Simulation summary

| Compound | Symmetry | Case | Theory | Remark | Depth of the highest filled level below the vacuum level [eV] |
|---|---|---|---|---|---|
| KTaO3(100) surface | Pm-3m | cubic perovskite structure, 16.0 Å slab, with a stepped cut in a cell of 5.64 × 5.64 Å | r2SCAN meta-GGA | may depend on the slab's thickness; may be a surface state | 4.65 |
| Si2N2O | Cmc21 | (010) surface, sinoite structure, axes c < b < a, 16.5 Å slab, relaxed in the 1×1 cell, cut between atomic planes 1.37 Å apart, with N outermost on both sides | r2SCAN meta-GGA | may be a surface state | 6.79 |